Computed values

compound & system & method & remark & log10 of the net rate per site in s⁻¹, ignoring competing reactions (150 °C) & log10 of the net rate per site in s⁻¹, ignoring competing reactions (250 °C) & log10 of the net rate per site in s⁻¹, ignoring competing reactions (350 °C) \\
\hline
amorphous HfO2 with 6.7×10¹⁴ OH/cm² & reaction O-H* + HfCl4 → O-HfCl3* + HCl at a full inhibitor layer of butyl(dimethylamino)dimethylsilane (bound by SiMe2(nBu)(NMe2) + H* → SiC6H15* + C2H7N; 2.5 per nm²), 1.19 nm² cell, gas at 10 Pa & transition-state theory on optB88-vdW//r2SCAN+rVV10 & not checked against measurements; from a constrained structure, not a true saddle; one patch of a glass that a learned potential made; other bonds change too; the separated products may be too high; the top may be a constrained point on the way into the layer; with estimated vibrations & -16.1 & -13.3 & -11.5 \\